{"compound": "ZrSc3Sb2", "space_group": "No. 115", "method": "r2SCAN", "phonon-limited in-plane resistivity ρab at room temperature [uOhm cm]": 37.57, "c-axis electron-phonon resistivity at room temperature [uOhm cm]": 115.7, "electron-phonon interaction constant lambda": 0.293, "conduction-electron mean free path at room temperature [nm]": 4.772}
{"compound": "Sn4Re", "space_group": "No. 139", "method": "r2SCAN", "density of electronic states g(E) within roughly 0.4 eV on either side of the Fermi level [states/eV per atom]": 0.425, "shear modulus (VRH average) [GPa]": 44.11, "VRH-averaged elastic modulus E [GPa]": 112.0, "highest Γ-point phonon frequency of the simulation cell [1/cm]": 192.5, "Poisson's ratio νH in the Hill approximation": 0.270, "polycrystalline P-wave velocity [km s⁻¹]": 3.990}
{"compound": "YV2Ga2", "space_group": "I4/mmm", "method": "SevenNet-0 (machine-learned potential)", "V/N [A^3/atom]": 17.8}
{"compound": "PbSn2Te3", "space_group": "P-3m1", "method": "PBEsol", "remark": "doubtful: the gap is so narrow that the bands may be crossed or inverted", "calculated electronic band gap [eV]": 0.10}
{"compound": "NiCuO2", "space_group": "No. 12", "system": "biaxially strained by -0.5% in the (001) plane", "method": "PBEsol", "magnetization M [Bohr magnetons per atom]": 0.25}
{"compound": "Be2SnSiAs4", "space_group": "I-4", "system": "+1.6% biaxial strain in the (110) plane, other dimensions held", "method": "HSE06", "calculated electronic band gap [eV]": 1.26}
{"compound": "InMn2Ge", "space_group": "No. 107", "method": "PBEsol", "bulk modulus [GPa]": 146}
{"compound": "Pt2SnHfSe8", "space_group": "No. 10", "system": "+2.4% uniaxial deformation along [100]", "method": "rVV10", "lowest zone-center optical phonon frequency (negative if imaginary) [1/cm]": -54.33}
{"compound": "BiYNa2Te4", "space_group": "No. 10", "method": "PET-OMat-S (machine-learned potential)", "E_f [eV atom⁻¹]": -0.94}
{"compound": "Sn2CdBeP4", "space_group": "No. 82", "method": "PBEsol", "E_f [eV atom⁻¹]": -0.13}
{"compound": "CaBi2ZrO6", "space_group": "R3", "system": "at 4.5 GPa", "method": "HSE06", "calculated minimum direct energy gap [eV]": 4.359}
{"compound": "BaSr3Li4Sb4", "space_group": "C2/m", "method": "r2SCAN", "V/N [A^3/atom]": 29.2}
{"compound": "half-Heusler PtTiGe", "method": "HSE06", "calculated minimum direct energy gap [eV]": 2.589}
{"compound": "Cu4TiTe4", "space_group": "I-42m", "system": "at 2 GPa", "method": "r2SCAN", "calculated electronic band gap [eV]": 1.03}
{"compound": "SrNbSbO6", "space_group": "P312", "method": "PBEsol", "electron effective mass m* [m0]": 0.63}
{"compound": "InSe", "space_group": "R-3m", "method": "LDA", "lowest zone-center optical phonon frequency (negative if imaginary) [1/cm]": 39.63}
{"compound": "AuV5", "space_group": "No. 65", "method": "PBEsol", "lowest zone-center optical phonon frequency (negative if imaginary) [1/cm]": 116.0}
{"compound": "KScTe2", "space_group": "No. 113", "method": "AM05", "remark": "without LO-TO splitting", "highest-frequency Γ mode without LO–TO splitting [1/cm]": 268}
{"compound": "In4GaP4As", "space_group": "I-4m2", "system": "at 0.5 GPa", "method": "r2SCAN", "remark": "without LO-TO splitting", "highest-frequency Γ mode without LO–TO splitting [1/cm]": 343}
{"compound": "PdPt2LaSi2", "space_group": "No. 164", "method": "r2SCAN", "E_f [eV atom⁻¹]": -1.02}
{"compound": "Rb2AgInBr4", "space_group": "P2/m", "method": "PBEsol", "lowest zone-center optical phonon frequency (negative if imaginary) [1/cm]": -30.29, "average ε∞": 3.884, "n_avg (long-wavelength limit, mean over directions)": 1.971}
{"compound": "Li2CsSeCl", "space_group": "No. 107", "method": "SCAN+rVV10", "hole effective mass mh* harmonically averaged over directions [m0]": 1.899}
{"compound": "In2BaTe4", "space_group": "No. 97", "method": "r2SCAN", "V/N [A^3/atom]": 38.6}
{"compound": "Cd3Sr2O5", "space_group": "No. 71", "system": "lattice parameters set to Sr2Zn3O5 values", "method": "HSE06", "remark": "doubtful", "calculated minimum direct energy gap [eV]": 1.258}